Crystal & Symmetry & Case & Theory & Remark & Result \\
\hline
rhombohedral Rh4ScZnZr2 (11-20) & #166 & 6.7 Å film & hybrid DFT (HSE06) & - & theoretical energy band gap 0.00 eV \\
tetragonal AuErRuSn & #119 & - & HSE12s & - & net magnetic moment μ 0.77 Bohr magnetons per atom \\
In8TeS2Se5 & - & sheet & r²SCAN+D3(BJ)-ATM & doubtful & ionization energy 6.10 eV \\
monoclinic Al3Co2Cu2 & #8 & neutral Co-on-Al antisite defect (Co(Al)) (next to 2 Al, 5 Co and 3 Cu), 35-atom cell & hybrid DFT (HSE06) & - & electronic DOS in a window of about ±0.4 eV centered on the Fermi energy 0.207 states/eV per atom; spin polarization ratio near the Fermi energy 0.33 %; total magnetic moment per cell 17.36 μB; largest on-site spin moment 1.977 μB \\
GaScY & - & (100)-oriented slab, about 8 Å thick (on the ordered crystal's own axes), with In for the outermost Ga & DFT (PBEsol) & - & workfunction 4.08 eV \\
Ta4MoCr & P4/mmm & - & DFT (LDA) & - & electronic DOS in a window of about ±0.2 eV centered on the Fermi energy 1.044 states/eV per atom \\
orthorhombic Rh2Ta (001) & #63 & 9.7 Å film & DFT (PBEsol) & - & electronic DOS in a window of about ±0.2 eV centered on the Fermi energy 0.699 states/eV per atom \\
hexagonal AsLaPt & #187 & substitutional Hf on the La site (Hf(La)), 1 in 12 & DFT (r2SCAN) & - & unit-cell parameter a 4.347 Å; unit-cell parameter c 4.055 Å; ⟨d⟩ from the doped site to its 12 NNs 3.061 Å; ΔV/V (per-atom volumes) -1.926 % \\
monoclinic Ag2Au4Cd2Sn & #12 & - & DFT (r2SCAN) & - & electronic DOS in a window of about ±0.4 eV centered on the Fermi energy 0.289 states/eV per atom \\
monoclinic Cd2HgMgS4 & #6 & - & SOGGA & - & theoretical largest spacing between adjacent energy levels near the Fermi level 1.009 eV; theoretical energy separation between the highest filled and lowest empty states 1.009 eV \\
tetragonal Mn4Nb5W & #123 & - & hybrid DFT (HSE06) & doubtful: it includes the strain energy of another functional's geometry & formation energy per atom 0.45 eV per atom \\
antiperovskite GeOSr3 & #62 & - & hybrid DFT (HSE06) & - & theoretical energy band gap 0.81 eV \\
orthorhombic Co2Sc7Se2 & #44 & - & DFT (r2SCAN) & - & unit-cell parameter a 3.568 Å; b 13.90 Å; unit-cell parameter c 8.621 Å; density ρ 4.586 g cm⁻³; mean nearest-neighbour distance 2.647 Å; separation of the closest pair of atoms 2.538 Å \\
monoclinic AsB4NP2 (010) & #8 & 4.6 Å film & TM & - & ionization energy 5.73 eV \\
rhombohedral BiMg2O6Sc & #146 & substitutional Sn on the Sc site (Sn(Sc)), 1 in 7 & SevenNet-l3i5 (machine-learned potential) & - & substitutional energy 4.07 eV \\
trigonal MgRh2Si2Zn3 & #156 & - & DFT (r2SCAN) & - & electronic DOS in a window of about ±0.4 eV centered on the Fermi energy 0.191 states/eV per atom \\
Y2Pt3AuGa4 & P-4m2 & neutral Pt vacancy (4-fold site), 30-atom cell, from the pure elements & MS-PBEl & doubtful: it includes the strain energy of another functional's geometry & ΔEf 1.64 eV \\
Sr2Bi2O2Te3 & C2/m & neutral Te vacancy (4-fold site), 27-atom cell, from the pure elements & r²SCAN+SOC & doubtful: it includes the strain energy of another functional's geometry & ΔEf 1.56 eV \\
tetragonal FeNiPt2 & #119 & - & AM05 & - & electronic DOS in a window of about ±0.2 eV centered on the Fermi energy 1.033 states/eV per atom; Fermi-surface average of vF 2.470 10⁵ m/s; spin polarization ratio near the Fermi energy -48.96 %; largest on-site spin moment 2.992 μB \\
cubic perovskite BaO3Sn & - & substitutional Ge on the Sn site (Ge(Sn)), 1 in 8 & optB88-vdW & - & theoretical energy separation between the highest filled and lowest empty states 0.000 eV \\
tetragonal AuSi2SrZn (100) & #119 & 4.3 Å film & hybrid DFT (HSE06) & - & theoretical energy band gap 0.00 eV \\
hexagonal AuIn2La3Mg3 (10-10) & #189 & 13.3 Å film & hybrid DFT (HSE06) & - & electronic DOS in a window of about ±0.2 eV centered on the Fermi energy 0.809 states/eV per atom \\
tetragonal AgLa2Pd4Si3 & #115 & substitutional Li on the Pd site (Li(Pd)) (site 2 of 3), 1 in 16 & MS0 & doubtful: it includes the strain energy of another functional's geometry & substitutional energy 1.18 eV \\
tetragonal AuOY (100) & #129 & 9.5 Å film & DFT (PBEsol) & - & EA 3.61 eV \\